Simulation summary

With GGA-PBEsol, we obtain for NbZrP2 (R3m) a lowest optical phonon at the zone centre (negative if imaginary) of 174.3 cm⁻¹, a resistivity from phonons at 300 K (in the basal plane) of 41.55 μΩ cm, a resistivity from phonons at 300 K (along c) of 32.97 μΩ cm, an electron-phonon coupling constant λ of 0.591 and an electrons' mean free path at 300 K of 3.651 nm.